Computed values

reaction Co(tmeda)Cl2* → Co(tmeda)Cl* + Cl* on Co/Si-terminated CoSi(100) precovered with 10.2 H per nm², 1.56 nm² cell, tmeda: tetramethylethylenediamine | rev-vdW-DF2 (remark: this method missed its lab check on clean surfaces' barriers; the clean surface was searched harder than the layer; it binds differently on the clean surface) | energy of the transition state less that on the clean surface, both relative to the gas: 2.20 eV
gaseous NiF(OH), name: fluoro(hydroxo)nickel | binary-encounter-Bethe (BEB) theory on Hartree-Fock orbitals with an ωB97M-V threshold (remark: not checked against measurements) | electron-impact ionization rate coefficient (Maxwellian electrons, kT = 2 eV): 3.5e-17 m³/s | electron-impact ionization rate coefficient (Maxwellian electrons, kT = 3 eV): 4.3e-16 m³/s | electron-impact ionization rate coefficient (Maxwellian electrons, kT = 5 eV): 3.8e-15 m³/s
a 4-atom Al cluster on monolayer 1T-HfS2, lowest flat-lying form | r2SCAN+rVV10 (remark: the flat form isn't level) | shortest Al-Al distance within the cluster: 2.60 Å | shortest distance to a surface S atom: 2.35 Å | net Bader charge on the cluster: 3.68 e | net Hirshfeld spin moment on the cluster: 0.0 μB | adhesion energy against the free cluster frozen in this shape (positive if bound): 4.49 eV
tetragonal titanium(IV) oxide(101) surface (P4_2/mnm), rutile-type structure, 17.4 Å slab, cut between atomic planes 0.97 Å apart, with O outermost on both sides, reconstructed in a cell of 5.46 × 9.19 Å, for the O atom 2.32 Å below the outermost atom | DFT (r2SCAN) (remark: may depend on the slab's thickness) | Bader charge: -1.19 e | shortest O-Ti distance: 1.842 Å
InSb (F-43m) with Si on 3.12% of the In sites (4.5×10²⁰ cm⁻³), periodic array of neutral dopants, at the undoped r2SCAN+rVV10 lattice, no spin-orbit coupling | LAK on r2SCAN geometries (remark: the same calculation in HSE06 missed its lab check; the sampled k-points may miss some valleys) | optical effective mass of the electrons: 0.186 m_e | unscreened plasma energy: 1.83 eV
InGaZnO4 (amorphous, surface OH: 6.9 nm⁻²), band of the bend of OH bonded to Ga and In (the lower in wavenumber of 2 such; one mode per cell) at the reacting site before the step O-H* + O-SiMe2(NMe2)* → (O)2SiMe2* + HNMe2 (earlier: SiMe2(NMe2)2 binds at O-H and loses NMe2 as HNMe2), 1.2 nm² per periodic cell | r2SCAN+rVV10 (remark: such values missed their lab check in r2SCAN+rVV10; one small patch, and a learned potential made the glass) | harmonic wavenumber: 1004 cm-1
nitrogen vacancy with an added hydrogen atom near the interface of Si3N4 deposited on the polar faces of GaN, interface 2, GaN (000-1) (N face)/amorphous Si3N4, d = 1.4 Å into the Si3N4 | DFT (r2SCAN) (remark: one site in one model; a metastable level in HSE06; the passivant doesn't stay bonded at the defect; the same calculation in HSE06 missed its lab check) | transition level above valence band of GaN (+1/0): 0.48 eV
a shorted capacitor of wurtzite Al0.67Sc0.33N (0001) between Ru-ended RuAl(001) electrodes, 8 cation planes thick, ordered alloy with zigzag chains of the rarer cation, CsCl-type RuAl strained to fit the film, abrupt single-domain model, polarized from bottom to top, with one N moved from the film's outermost layer into the electrode at the bottom interface, one per 83 Å², neutral cell, planes counted from the interface that the polarization points away from | r2SCAN+rVV10 (remark: not checked against measurements; the electrode is strained by up to 5.5%) | mean cation Bader charge in cation plane 7: 2.22 e | mean cation Bader charge in cation plane 8: 2.12 e
α-cristobalite SiO2(101) with 4.9 single silanols per nm², etch step (*NH)SiF2(CH3) + HF(g) + H2O(g) → *NH2 + H2O(g) + SiF3(CH3)(g) (HF breaking the last Si-N back bond, with H2O as the proton's relay), 1.63 nm² cell | transition-state theory on HSE06-D3(BJ)//r2SCAN+rVV10 (remark: r2SCAN+rVV10 missed its lab check on barriers; the products lie above the transition state) | log10 of the rate constant of crossing the barrier in s⁻¹ (from the adsorbed state, 25 °C): -0.3 | log10 of the rate constant of crossing the barrier in s⁻¹ (from the adsorbed state, 250 °C): 4.7 | log10 of the rate constant of crossing the barrier in s⁻¹ (from the adsorbed state, 600 °C): 7.4
4H-carborundum (P6_3mc), P substituting for C neighboring Ti substituting for Si, 4H polytype, charge 0, spin 1/2, on the quasi-cubic site of C and the quasi-cubic site of Si, about Cs symmetry, nucleus: Si with 4 C at 1.84 to 1.94 Å, 2.69 Å from the atom with the most spin, mean of 2 alike | PBEsol on HSE06 geometries (remark: not fully relaxed; the isotropic part lacks core polarization) | isotropic ²⁹Si hyperfine coupling a: -25.8 MHz | axial ²⁹Si hyperfine coupling b (A∥ = a + 2b): -0.61 MHz
aqueous oxidation of the Ge-Ge bond of GeH3-GeH3 (a cluster model of germanium) by H2SO5, one-step oxidation by 1 molar preassociated etchant with 3 added explicit waters | r2SCAN-D4/SMD//B3LYP-D4 (remark: this method missed its lab check) | Gibbs energy of the reactant complex relative to the separated reactants (25 °C): 30.9 kJ/mol | Gibbs energy of the transition state relative to the separated reactants (2 Ge-O bonds form, Ge-Ge breaks, O-O breaks and 2 H transfers, 25 °C): 89.5 kJ/mol | Gibbs energy of the product complex relative to the separated reactants (25 °C): -339.7 kJ/mol
bixbyite yttrium sesquioxide, Cu substituting for Y, charge 0, spin 1, on the Y site with 6 O at a mean 2.28 Å, about S6 symmetry, nucleus: Cu with 6 O at 2.13 Å, part of the defect and with the most spin | PBEsol on HSE06 geometries (remark: transition-metal guests' couplings missed their lab check; much of the isotropic part may be the PAW potential's error; the orbital term is left out, and may be large) | isotropic ⁶³Cu hyperfine coupling a: -187 MHz
hexagonal zinc monosulfide (P6_3mc), WZ, (0001)[1-100] shear loading, other σij = 0 | DFT (PBEsol) (remark: not checked against measurements) | engineering shear strain at the peak stress: 28 %
reaction of adsorbed AlCl2 with adsorbed CuCl to form adsorbed AlCl3 and an adsorbed copper atom on Al/Cu-terminated θ-CuAl2(101) | rev-vdW-DF2 (remark: this method missed its lab check; only an estimate, as no saddle converged) | activation barrier from the separately adsorbed reactants: 0.43 eV
a regular Al-O bond near the interface of Al2O3 on In0.5Ga0.5As(110), 1.8 Å into the amorphous Al2O3 from interface 1, the upper (110) face of In0.5Ga0.5As against Al2O3, total charge 0, reaction: Al-O + H2 → Al-H + H-O | r2SCAN+rVV10 (remark: one path at one site in one model; may include a change elsewhere in the stack; not checked against measurements) | forward barrier: 0.85 eV | reverse barrier: 0.04 eV | reaction energy (final less initial state): 0.81 eV
Si2N2O (Cmc21), P on Si's site, net spin 1 μB at charge 0 and 0 μB at charge -1 | DFT (r2SCAN) (remark: one charge is never the lowest (negative U); it has rearranged away from the named sites; one vibration describes it poorly; such barriers missed their lab check, and real ones can be far lower) | classical capture barrier from the configuration-coordinate curves (electron capture at charge 0): 0.00 eV | Marcus capture barrier (electron capture at charge 0): 0.00 eV | classical capture barrier from the configuration-coordinate curves (hole capture at charge -1): 0.69 eV | Marcus capture barrier (hole capture at charge -1): 0.10 eV